Simulation summary

Within PET-OMat-S (machine-learned potential), Si6Sn5Ge (space group Cm, no. 8) is found to have a polycrystalline longitudinal sound velocity of 4.897 km s⁻¹, a polycrystalline transverse sound velocity of 2.893 km s⁻¹ and a Debye temperature from elastic constants of 319.1 K. Ba2Mg3HfZrCo2 (space group Pm, no. 6) was studied in PBE, where its density of states N(E) averaged over approximately EF ± 0.4 eV equals 0.854 states/eV per atom and its enthalpy of mixing ΔH_mix from the P2/m end members Ba2Mg3Zr2Co2 and Ba2Mg3Hf2Co2 equals 0.349 meV/atom. The (001) surface of zabuyelite (Li2CO3) (space group C2/c) (8.7 Å film) was studied in HSE06@PBE, where its EA equals 0.76 eV. A neutral Sn vacancy in Ta6SnPb (space group Pm-3) (32-atom cell, from the pure elements) was studied in PET-OMat-S (machine-learned potential), where its E_form equals 4.16 eV.